Simulation summary

compound; symmetry; functional; result
Sr2CaMg2 intermetallic; P4/mbm; DFT-r2SCAN; "principal EFG component V_zz at the Sr site 2.19 ×10²¹ V/m²; η_Q(Sr) 0.24; magnitude of C_Q(Sr) 16.2 MHz; highest NQR transition frequency for Sr 2.68 MHz; principal EFG component V_zz at the Ca site 1.19 ×10²¹ V/m²; η_Q(Ca) 0.00"
Sc4Rh2Ir; R-3m; DFT-r2SCAN; "imaginary part of the interband dielectric function at 3 eV 10; imaginary part of the interband dielectric function at 5 eV 11"